First-principles data

PET-MAD-S 1.6 (machine-learned potential) run on GeSb2Se2Te2, 2D sheet, +0.75% uniaxial strain along a shortest lattice vector finished: E(ε) − E(0) = 0.252 meV atom⁻¹, σ2D (uniaxial, tensile positive) = 0.505 N/m
PBEsol run on Zn3Hg5S4Se4 in Cm finished: atomic volume = 25 Å³ per atom
HSE06@PBE run on zinc-blende CdS finished: calculated min. direct gap = 1.976 eV; vs experiment: band gap = 2.5 eV (cubic, 298 K)
LDA run on InSb-I finished: hardness (Vickers, empirical estimate) = 3.408 GPa, polycrystalline P-wave velocity = 3.627 km/s, transverse elastic wave velocity in the polycrystal = 1.969 km/s, θD from the mean sound velocity = 202.4 K; vs experiment: Knoop hardness = 2.2 GPa (sphalerite, 25 g load), longitudinal speed of sound = 3.4 km/s, transverse speed of sound = 1.91 km/s (293 K), Debye temperature = 203 K
PBE run on PtRhP2F2 in P3m1, at 1.5 GPa finished: density of electronic states g(E) within roughly 0.2 eV on either side of the Fermi level = 0.388 states/eV per atom
PBEsol run on Ni4GeSi3 in Pm, -2% biaxial strain in the (001) plane finished: atomic volume = 12 Å³ per atom
r2SCAN run on HgBe3S2Se2 in Pmm2 finished: atomic volume = 18 Å³ per atom
LDA (VWN) run on PtSnS4 in C2/m (remark: doubtful) finished: hole eff. mass (directional harmonic avg.) = 0.558 m0